Calculated properties

AuIn intermetallic (P6_3/mmc) was studied in r2SCAN, with independent particles, where its film's extinction coefficient k at 248 nm equals 1.70 and its film's refractive index n at 248 nm equals 0.99.
Co3Al2B2 (Cmmm) was studied in r2SCAN, with independent particles, where its film's extinction coefficient k at 248 nm equals 1.78 and its film's refractive index n at 248 nm equals 2.74.
Fe15O16 (iron oxide) (P1) was studied in r2SCAN+U with the gap of HSE06, with independent particles, where its film's extinction coefficient k at 248 nm equals 0.68 and its film's refractive index n at 248 nm equals 2.51.
Ti3InO (titanium indium oxide) (Pm-3m) was studied in r2SCAN, with independent particles, where its film's extinction coefficient k at 248 nm equals 2.04 and its film's refractive index n at 248 nm equals 2.04.
TiCoGa intermetallic (P-62m) was studied in r2SCAN, with independent particles, where its film's extinction coefficient k at 248 nm equals 2.34 and its film's refractive index n at 248 nm equals 1.78.
Within r2SCAN, with independent particles, Sr2PdSi3 (strontium palladium silicide) (P6/mmm) is found to have a film's extinction coefficient k at 248 nm of 1.86 and a film's refractive index n at 248 nm of 1.63.
LiSr3Tl (Cmcm) was studied in r2SCAN, with independent particles, where its film's extinction coefficient k at 248 nm equals 1.42 and its film's refractive index n at 248 nm equals 0.81.
Within r2SCAN+U with the gap of HSE06, with independent particles, Mn3V2O8 (Cmce) is found to have a film's extinction coefficient k at 248 nm of 0.93 and a film's refractive index n at 248 nm of 2.60.